Formula	Symmetry	Case	Functional	Remark	Result
CaY₂Se₄(110)	Imma, no. 74	14.5 Å thin film	HSE	-	CBM depth below vacuum 3.4 eV
MgCd₂SSe₂	Immm, no. 71	-	r²SCAN	-	mean atomic volume 21 Å^3/atom
HgSnBi₂(110)	Fm3̄m, no. 225	13.5 Å thin film	HISS+SOC	doubtful: it includes the strain energy of another functional's geometry	specific surface energy 0.2 J/m²
Ba₂SrNBi	P4/mmm, no. 123	neutral strontium vacancy, 30-atom cell, μ_i = μ_i(pure element)	r²SCAN	doubtful	formation energy E_f 2.2 eV
MoSi2-type OsAl₂(001)	-	4.1 Å thin film	LDA	doubtful: it includes the strain energy of another functional's geometry	specific surface energy 2.2 J/m²
CdZnSSe	P3m1, no. 156	chlorine atom occupying a sulfur lattice site (next to 4 Cd), 25% Cl-doped	PBEsol+D3(BJ)	-	calculated ε(lowest unoccupied) − ε(highest occupied) 0.000 eV
Cs₂Ga₂As₂O(110)	C2/m, no. 12	7.6 Å thin film	HISS+SOC	-	calculated band-gap energy 2.2 eV
Co₆Pd(100)	I4/mmm, no. 139	5.1 Å thin film	vdW-DF	doubtful: it includes the strain energy of another functional's geometry	specific surface energy 2.1 J/m²